Computed values

When CdGaNO (space group Pca21) is calculated with GGA-PBEsol, the vt (polycrystal) is 2.769 km/s and the θD^el is 390.4 K. When BiSc₂Te₃Y₂ (space group Cmmm, no. 65) is calculated with PET-MAD-S 1.6 (machine-learned potential), the vt (polycrystal) is 2.014 km/s and the θD^el is 220.9 K. We ran MACE-MPA-0 (machine-learned potential) on Ni4Cu2Ag (space group Amm2) and found that its vt (polycrystal) is 2.683 km/s and its θD^el is 387.9 K. We ran GGA-PBEsol on gallium orthovanadate (GaVO₄) (space group Cmcm, no. 63) and found that its vt (polycrystal) is 3.634 km/s and its θD^el is 532.9 K. When CoNb₃Sb (space group P2₁/m, no. 11) is calculated with GGA-PBEsol, the vt (polycrystal) is 2.668 km/s and the θD^el is 343.9 K. When InLiMn₄Rh₆ (space group I4/mmm, no. 139) is calculated with PET-OMat-S (machine-learned potential), the vt (polycrystal) is 2.663 km/s and the θD^el is 365.2 K. When Ce4Te3SeF4 (space group I4mm) is calculated with SevenNet-0 (machine-learned potential), the vt (polycrystal) is 1.809 km/s and the θD^el is 213.6 K. We ran GGA-PBEsol on Br₂ClCs₂IPt (space group Pm, no. 6) and found that its vt (polycrystal) is 1.121 km/s and its θD^el is 107.7 K.